Formula  Space group  Theory  Average Bader charge of La [e]  Average Bader charge of Pd [e]  Average Bader charge of Tl [e]
LaPdTl  P6̄2m  DFT (r2SCAN)  1.46  -1.02  -0.44